First-principles data

crystal	space group	system	method	remark	result
Cu2Sr4O7	P21/c	-	r2SCAN+U	-	V/N 13.9 Å³ per atom
Al2Si2O7	C2/c	-	Boltzmann equation in r2SCAN	-	fraction of the phonon thermal conductivity carried by interband tunneling at 300 K (r2SCAN BTE) 2.00 %; lattice thermal conductivity anisotropy ratio κ_max/κ_min at 300 K (BTE, r2SCAN) 1.20; smallest principal value of the lattice thermal conductivity tensor at 300 K from the Boltzmann transport equation with r²SCAN 20.09 W/m·K; mean relative phonon linewidth at 300 K (r2SCAN) 0.7 %; BTE-calculated mean phonon thermal conductivity κ_ph at 300 K using the r²SCAN functional 21.81 W/m·K
Y2Se2S	Immm	-	r2SCAN	-	V/N 27.9 Å³ per atom
LuOBr	P4/nmm	-	r2SCAN+rVV10	-	r2SCAN-BTE κ_l ∥ a at 300 K 7.78 W/m·K; r2SCAN lattice thermal conductivity κ_L in the b direction at 300 K from the phonon Boltzmann equation 7.78 W/m·K; phonon thermal conductivity along the c axis at 300 K from r2SCAN Boltzmann transport calculations 0.74 W/m·K; phonon mean free path at 50% cumulative lattice thermal conductivity at 300 K (BTE, r2SCAN) 8.6 nm; lattice contribution to the thermal conductivity at 300 K (directional average, single isotope per element, r2SCAN + BTE) 5.46 W/m·K; 4ph share of heat-carrying phonon scattering at T = 300 K in vdW-corrected r2SCAN 13.5 %
Ni6FeTi	P4/mmm	-	r2SCAN+DMFT at 600 K with a fixed double counting, paramagnetic, with an assumed rate for phonons	-	DMFT resistivity at 600 K 161 micro-ohm cm
MoNdBO6	P21/c	-	r2SCAN+D4	-	elastic shear modulus 41 GPa; Young's modulus E 108 GPa
chalcopyrite GaLiTe2	I-42d	temperature: 300, mass of: Li, mass: 108.0	Boltzmann equation in the hybrid HSE06, with Li's mass set to 108	-	average κ_L at 300 K (HSE06 BTE, one element's mass modified) 2.73 W/m·K; lattice thermal conductivity along the most conductive direction at 300 K from the Boltzmann transport equation (HSE06, atomic mass of one element changed) 3.11 W/m·K; phonon thermal conductivity κ_ph in the lowest-κ direction at 300 K, from the Boltzmann equation with the HSE06 hybrid functional and a modified mass for one element 2.55 W/m·K; ratio of maximum to minimum directional lattice thermal conductivity at 300 K from the Boltzmann transport equation with HSE06 and a modified atomic mass for one element 1.22; isotopically pure κ_lat at 300 K (orientational average, phonon BTE, HSE06, mass substitution on one element) 2.79 W/m·K; phonon ⟨Γ/ω⟩ at 300 K (HSE06, BTE, modified mass for one element) 1.80 %
Ba3Sn5	Cmcm	-	r2SCAN	-	incompressibility 32 GPa
Fe3MnSi4	R3	-	r2SCAN	-	incompressibility 210 GPa
PtLa3Si2	Pnma	-	linear response in PBEsol	-	electron-phonon mass enhancement parameter λ 0.44
LaBO3	R-3c	-	r2SCAN	-	E_f -3.28 eV/atom
PdCuF4	C2/m	-	Meep, on r2SCAN with the gap of HSE06	-	wire-grid polarizer extinction ratio at 193 nm 6.5 dB; TM transmittance of the wire-grid polarizer at 193 nm 32 %
hexagonal perovskite NiBaO3	-	-	HSE06	-	theoretical minimum vertical gap between the valence and conduction bands 3.25 eV
AlSmO3 perovskite	-	-	HSE06	4f levels left out	theoretical energy gap 6.37 eV
InSiP	Imm2	-	TASK	-	theoretical offset of the lowest direct gap above the band gap from the TASK meta-GGA 0.28 eV
La2Ba2O5(1 4 1) surface	Pnma	-	r2SCAN	-	VBM depth below vacuum 3.68 eV
SnCdCs2Te4	I-42m	-	perturbation theory (r2SCAN)	-	clamped-ion permittivity ε_∞ used for AMSET transport calculations 6.2
BiBa3O	P63/mmc	-	r2SCAN	-	elastic shear modulus 15 GPa; Young's modulus E 38 GPa
pyrochlore Lu2V2O7	Fd-3m	-	HSE06	-	E_f -3.12 eV/atom
clinopyroxene ScNaGe2O6	-	-	r2SCAN, from the elastic constants	-	compressional wave speed in the polycrystal 5.96 km/s; S-wave velocity V_S of the polycrystalline aggregate 3.43 km/s; Debye characteristic temperature from elastic data 484 K
InCsS2(0 0 1) surface	C2/c	-	r2SCAN	-	surface energy σ 0.21 J/m2
GaPtTi2(1 1 2) surface	I4/mmm	-	r2SCAN	-	surface energy σ 1.72 J/m2
Sn4Cu3BaO12	Im-3	-	r2SCAN+U	-	net magnetic moment μ 0.15 μB per atom
Nb2LaCsO7(0 0 1) surface	P4/mmm	-	r2SCAN+rVV10	may be polar	surface energy σ 1.36 J/m2
NdScGe	I4/mmm	-	r2SCAN+rVV10	-	V/N 24.6 Å³ per atom
AuK3Te(1 1 1) surface	Cmcm	-	r2SCAN	-	surface energy σ 0.22 J/m2
InHf3N	Cmcm	-	r2SCAN, from the optical spectrum	-	ħω_p (Drude) 3.81 eV
FeZr2Ge2	C2/m	-	r2SCAN	-	hyperbolic bandwidth 0.00 eV; C* (CIE L*C*h) 4; lightness index L* 75; a* (CIE 1976 L*a*b*) 0.00; b* 4; smallest eigenvalue of the plasma frequency tensor 1.82 eV
Pb3ZnLa5	P63/mcm	-	r2SCAN	-	V/N 32.4 Å³ per atom
FePd15Cu4	P4/mmm	-	r2SCAN	-	maximum atomic magnetic moment μ_max 3.57 μ_B; saturation magnetic polarisation J_s 0.00 T; Fermi-level spin polarization magnitude 0.00 %; energetic preference for ferromagnetism over the lowest-lying alternative ordering -6 meV per magnetic atom
BaMg2S3	Immm	-	r2SCAN+rVV10	-	incompressibility 60 GPa
Bi5Rh3Ca2	Cmc21	gap: HSE06	r2SCAN, with independent particles	-	film thickness required to reach an optical density of 3 at 193 nm 52 nm; index of refraction of the film at 193 nm 1.25; extinction coefficient κ of the film at a wavelength of 193 nm 2.14